ZnIr2Se4 (I41/amd, no. 141), S_Se center, on 1 of 16 sublattice sites by LDA => substitution energy -0.69 eV
B4NP2As (Cm) by PBEsol => B0 175 GPa
Ni3Sb2As2 (010) (P21/c, no. 14), slab thickness = 6.4 Å by HISS => theoretical band gap Eg 0.00 eV
IrAg2CuAl4 (P3m1), Au substituting for Ir, 1 in 4 by vdW-DF (remark: doubtful: it includes the strain energy of another functional's geometry) => substitution energy 1.11 eV